Compound & Case & Theory & Remark & C 1s XPS peak position on a binding-energy scale zeroed at the adsorbate-free surface's vacuum level and calibrated with one measured line [eV] \\
\hline
dehydrated a-SiO2 surface carrying free OH groups (1.4 per nm²) alongside strained, exposed Si atoms & C atom (in C5H13AlO; bonded to 3 H and C; one of 2 alike) of reacted AlMe2(OiPr) (inserted into a surface Si-O bond), coverage 0.69 × 10¹⁴ cm⁻² & r²SCAN ΔSCF on r²SCAN+rVV10 geometries & its lab check passed, but had no case like this; one small patch, and a learned potential made the glass; the surface is metastable, as it has a lower form; other products may be lower & 291.19 \\